[PBEsol on r2SCAN geometries] interstitial Ti in amorphous TaN, relaxation started from the biggest holes in the network, averaged over sites (remark: the same calculation in r2SCAN missed its lab check; a learned potential made the glass; single hops understate the barrier to diffusion): minimum single-hop barrier = 1.64 eV, dissolution energy at the saddle point of the lowest-barrier hop, relative to bulk Ti = 0.19 eV
[HSE06 on r2SCAN geometries] amorphous InGaZnO4 of low density (4.75 g/cm³), O atom (bonded to 1 In, 1 Ga and 1 Zn; 2.95 Å from the defect) at interstitial H (charge -1; as H on metal; nearest metals In at 1.8 Å, Ga at 2.7 Å, Zn at 2.8 Å, Ga at 3.1 Å and In at 3.3 Å) (remark: such values missed their lab check; a learned potential made the glass; usually not the lowest form at this charge): ¹⁷O quadrupole coupling constant (C_Q) = 6.00 MHz
[HSE06 on r2SCAN+rVV10 geometries] gallium substituted on the zirconium site at the 180° domain wall on (010) in ferroelectric Pca2_1 ZrO2, tetragonal order reversed and polar layers in registry across the DW (local Pbca structure), defect charge -1, site (0, 0, 0) of the nonpolar reference cell, 1 defect/54 Å² of DW, DW propagation by O displacement across the cation plane (remark: not checked against measurements; uncorrected for its images' field, which can attract the wall): Eb (wall step through the defect, easier direction) = 0.701 eV, domain-wall step barrier through the defect, harder direction = 0.920 eV, highest overall energy barrier for domain-wall motion past the defect in the easier direction = 1.004 eV, overall activation energy for the domain wall to cross the defect, harder direction = 1.008 eV
[optB88-vdW//rev-vdW-DF2] decomposition of adsorbed CHCHCHCH to adsorbed CHCHCCH and adsorbed H on the silicon-terminated (10-11) face of hexagonal MoSi2 (remark: not checked against measurements): ΔE of reaction with adsorbates at infinite separation = -0.34 eV
[transition-state theory on HSE06-D3(BJ)//r2SCAN+rVV10] amorphous SiO2 with 4.1 OH/nm², RuO4 adsorbed on a full inhibitor layer of butylphosphonic acid (bound by BuPO3H2 + OH* → PC4H10O3* + H2O; 3.4 per nm²), less one molecule per cell,, supercell area of 1.45 nm² (remark: not checked against measurements; one patch of a glass that a learned potential made; the slab has a lower form; with estimated vibrations): molecular desorption activation energy from the local Arrhenius slope at 250 °C = 0.57 eV, log10 of the rate constant for non-dissociative desorption in s⁻¹ at 150 °C = 8.5, log10 of the rate constant for non-dissociative desorption in s⁻¹ at 250 °C = 9.9, log10 of the rate constant for non-dissociative desorption in s⁻¹ at 350 °C = 10.7
[LDA] monoclinic (P21/c) Hf0.5Zr0.5O2 with N on 9.38% of the anion sites and compensating vacancies on 4.69% of the O sites, stress-free, one quasi-random Hf16Zr16O55N6 cell (remark: not checked against measurements): ⟨ε∞⟩ = 5.39
[rev-vdW-DF2] the reaction CH3NCH2* → CH2NCH2* + H* on Ni-terminated δ-Ni2Si(100) (axes b < a < c): d(C–H) at the transition state for the bond being cleaved = 1.54 Å, magnitude of the imaginary vibrational wavenumber at the saddle point, slab kept rigid = 839 cm-1, net Bader charge on the adsorbate in the activated complex = -0.37 e, ZPE(TS) − ZPE(reactant state) = -0.19 eV
[r2SCAN+rVV10//rev-vdW-DF2] Langmuir–Hinshelwood reaction of Ta(CH3)2NCl2* with H* yielding Ta(CH3)NCl2* and CH4* on N-terminated epsilon-TaN(10-11) (remark: the same calculation in rev-vdW-DF2 missed its lab check; a lower path, on which other bonds change too, may exist; a much lower path may exist): E_act vs. separately adsorbed reactants = 1.89 eV
[ωB97M-V//r2SCAN+rVV10] OH adsorbed on bare hexagonal La2O3(0001), coverage 0.83 per nm², intact (remark: not checked against measurements): energy of adsorption, negative when adsorption is favorable = -1.25 eV
[r2SCAN ΔSCF on r2SCAN+rVV10 geometries] clean Rh(111), Mo atom (in ClMoO2; bonded to 2 O and Cl, and to Rh of the surface) of the adsorbed product of the step MoO2Cl2 → MoO2Cl* + Cl*, adsorbed at an areal density of 1.01/nm² (remark: its lab check passed, but had no case like this; its calibration, in a metal, may not carry over; the product may have lower forms; less sure for a transition metal in a compound): Fermi-referenced Mo 3d5/2 XPS binding energy calibrated to a single measured peak = 229.60 eV
[B2GP-PLYP-D3(BJ)//ωB97X-D3(BJ)] gas-phase dissociative electron attachment e⁻ + MoO2Cl2(NMe3) → MoO2Cl(NMe3) + Cl⁻ (remark: not checked against measurements): 0 K thermochemical limit for the reaction = 0.02 eV
[ωB97M-V//ωB97X-D3(BJ)] gas-phase dissociative electron attachment e⁻ + Ti(NH2)2(NMe2) → Ti(NH2)2⁻ + NMe2 (remark: not checked against measurements): 0 K thermochemical limit for the reaction = 3.11 eV
[PBE0-D3(BJ)//ωB97X-D3(BJ)] gas-phase dissociative electron attachment e⁻ + TaF4(OiPr) → TaF3(OiPr) + F⁻ (remark: not checked against measurements): 0 K thermochemical limit for the reaction = 2.72 eV
[LDA] perovskite SrTiO3 with 1 Sr replaced by Ba in a supercell of 4 formula units, (001) film clamped to the lattice of SrVO3, space group Cmm2 (remark: not checked against measurements; for one orientation of the dopants): strain energy relative to the unstrained cell = 87.8 meV per formula unit, in-plane stress (σxx + σyy)/2 (tensile positive) = -9.0 GPa, applied biaxial strain (positive for tension) = -2.66 %
[B2GP-PLYP-D3(BJ)//ωB97X-D3(BJ)] the gas-phase dissociative ionization e⁻ + RhF2(OH) → RhF2⁺ + OH + 2 e⁻ (remark: not checked against measurements): 0 K thermochemical limit for the reaction = 12.77 eV
[harmonic transition-state theory on RPBE//rev-vdW-DF2] Ir(CH2CHCH2)3* → Ir(CH2CHCH2)2(CH2CHCH)* + H* on Ir(211): log10 of the forward rate constant in s⁻¹ at 200 °C = 12.4, log10 of the forward rate constant in s⁻¹ at 300 °C = 12.5, log10 of the forward rate constant in s⁻¹ at 400 °C = 12.7, log10 of the reverse rate coefficient in s⁻¹ per surface site at 300 °C, for unit coverages of the reacting species = 5.9, log10 of the fraction of gas-phase collisions with the surface that lead to reaction at 300 °C = 0.0
[transition-state theory on r2SCAN+rVV10] clean Si(001)-2×1, with one P atom in the nearest like top site that isn't bonded to the site, reaction SiH3CH3(g) → SiH2CH3* + H* (dissociative adsorption) at the two atoms of one dimer (bare Si and bare Si), 2.36 nm² cell (remark: this method missed its lab check on barriers): base-10 logarithm of the per-site rate (s⁻¹, per free site) of barrier crossing from the gas at 1 Torr and 400 °C = 3.3, base-10 logarithm of the per-site rate (s⁻¹, per free site) of barrier crossing from the gas at 1 Torr and 600 °C = 3.0, base-10 logarithm of the per-site rate (s⁻¹, per free site) of barrier crossing from the gas at 1 Torr and 800 °C = 2.8, base-10 logarithm of the per-site rate (s⁻¹, per free site) of barrier crossing from the gas at 1 Torr and 1000 °C = 2.8, log10 k (s⁻¹) for barrier crossing from the adsorbed state, 400 °C = 9.7, log10 k (s⁻¹) for barrier crossing from the adsorbed state, 600 °C = 10.3
[rev-vdW-DF2] gaseous GaC8ClH19N in the saturated vapor over solid Ga2(NEt2)2(tBu)2Cl2, molecular crystal, sp. gr. P-1, Z(primitive) = 1 (remark: this method missed its lab check on differences between like compounds; melting and decomposition are ignored; this method overstates metal-organics' vapor pressures, on average over tenfold; a very soft mode may overstate the entropy and pressure; this functional's sublimation energies depend on the pseudopotentials): molar fraction at a saturation vapour pressure of 1 Torr = 0.018
[a mean-field microkinetic model on r2SCAN+rVV10//rev-vdW-DF2 (worse than guessing on published processes)] thermal ALD of RuSi on Ru/Si-terminated CsCl-type RuSi(110) from Ru(chd)(CO)3, then Si2H6, doses: 10 Pa for 2 s then 100 Pa for 10 s, with 5 s purges, chd: 1,3-cyclohexadiene (remark: this model missed its lab check; growth from the precursor alone may be false; the model has no sink for the precursor's carbon, so any that stays limits growth; no growth of RuSi, with solid SiC favoured; that may be false, as this functional puts deposition too far uphill): net growth per cycle (GPC) of Ru at 200 °C = 0.00 atoms/nm², net growth per cycle (GPC) of Si at 200 °C = 0.00 atoms/nm², net growth per cycle (GPC) of Ru at 300 °C = 0.00 atoms/nm², net growth per cycle (GPC) of Si at 300 °C = 0.00 atoms/nm²
[rev-vdW-DF2//r2SCAN+rVV10] surface-fluorinated β-Ga2O3(010), 11.6 F nm⁻², reaction Ga(OiPr)* + F* + iPrOH(g) → Ga(OiPr)2* + HF(g) at a top Ga atom (originally bonded to 3 F and 2 O), cell area 1.37 nm² (remark: not checked against measurements; a state may be metastable; the surface is metastable, as it has a lower form): ΔE_rxn for the ligand-uptake step = -0.04 eV
[LAK on r2SCAN geometries] amorphous phase of In-Ga-Zn-O with 3:1:1 cation stoichiometry, In atom (bonded to 5 O; to 6 O without the defect; 2.50 Å from the defect) at an O vacancy holding one H (charge +1; as H on metal; the missing O was bonded to 3 In and 1 Ga; nearest metals Ga at 2.0 Å, In at 2.3 Å, In at 2.4 Å, In at 2.5 Å and In at 2.9 Å) (remark: such values missed their lab check, which had only other elements; a learned potential made the glass): C_Q(¹¹⁵In) = -197 MHz
[LC-ωPBE-D3(BJ)/SMD//B3LYP-D4] splitting of the germanium–hydrogen bond of GeH(SiH3)F–H (a cluster mimicking SiGe) by solvent water, associative pathway in pure water, 3 extra explicit H2O (remark: this method missed its lab check): Gibbs energy change ΔG for forming the prereaction complex from the separated reactants at 25 °C = 19.0 kJ/mol, ΔG(INT) vs. separated reactants (adduct, 25 °C) = 18.8 kJ/mol, Gibbs energy ΔG of the second TS (germanium–hydrogen bond cleavage and 4 hydrogen transfers) relative to the separate reactants at 25 °C = 136.9 kJ/mol, G(product complex) − G(separated reactants) at 25 °C = 5.6 kJ/mol
[ωB97M-V//ωB97X-D3(BJ)] gas-phase dissociation Si(OEt)⁻ → Si + OEt⁻ (remark: not checked against measurements): energy of dissociation at 0 K = 3.33 eV
[scalar-relativistic r2SCAN] isolated neutral K–Bi atom pair, lowest electronic state located, positive if the negative end points away from Bi: dipole moment at a separation of 2.2 Å = -6.84 D, dipole moment at a separation of 2.4 Å = -7.47 D, dipole moment at a separation of 2.6 Å = -8.17 D, dipole moment at a separation of 2.8 Å = -7.66 D, dipole moment at a separation of 3 Å = -8.24 D